One Xe atom in amorphous GeS2 (at one cell's bottleneck, centred 2.39 Å from the nearest atom of the undisturbed glass, closest contact Xe to S 3.21 Å, at the transition state) was studied in r²SCAN+rVV10 (remark: a learned potential made the glass; the top is approximate, as no saddle converged), where its q_Bader(Xe) equals 0.03 e, its displacement of the most displaced atom of the amorphous host equals 1.29 Å and its E_strain (glass) equals 0.72 eV.